O vacancy near the interface of SiO₂ deposited on the polar faces of GaN, a-SiO₂/GaN(0001) Ga-face, interface 1, 2.5 Å into the a-SiO₂, site bonded to 2 Si by TASK (remark: one site in one model; a metastable level in HSE06; a lower state of another sort isn't counted; the defect moves or rebonds away from this site; a charge may be bound only by the small cell; the same calculation in HSE06 missed its lab check) => trap energy ET − EV for the +2/+1 transition, with respect to the GaN valence band 2.04 eV